Calculated properties

formula & case & functional & remark & core-level W 4f7/2 binding energy (from the Fermi level, calibrated to one measured line) [eV] & core-level W 4f7/2 binding-energy shift (relative to the substrate's own line) [eV] \\
\hline
bare W(110) & surface W atom (bonded to 10 W, and to Hf of the adsorbate; 0.1 Å below the adsorbate-free surface's top heavy atom) beside intact adsorbed HfF4, coverage 0.88 per nm² & PBEsol ΔSCF on r2SCAN+rVV10 geometries & its lab check passed, but had no case like this & 30.80 & -0.59 \\